compound  symmetry  case  functional  DOS within ~0.4 eV of E_F [states/eV per atom]
HfV6Ga6  Immm, no. 71  neutral gallium vacancy defect (7-fold site), 26-atom cell  BEEF-vdW  0.865
Ca9In3O2  P-3m1  Ge substituting for In (site 2 of 2), 1 in 6  vdW-DF2  0.653
LaAlGe  P-6m2, no. 187  -  DFT-PBEsol  0.306
Sc8ZrN6  R-3, no. 148  neutral zirconium-on-scandium antisite (3-fold site), 30-atom cell  HSE12s  0.316
Zr5NbC6  C2/m  N substituting for C (site 2 of 2), 1 in 18  DFT-PBEsol  0.239
Nb8CuRh7  Fmmm  close pair  hybrid DFT (HSE06)  0.680
NbPdSi  Pnma  Au substituting for Pd, 1 in 8  r2SCAN+SOC  0.516
Ir7Zn  Fm-3m  neutral Zn vacancy, 32-atom cell  DFT (r2SCAN)  0.814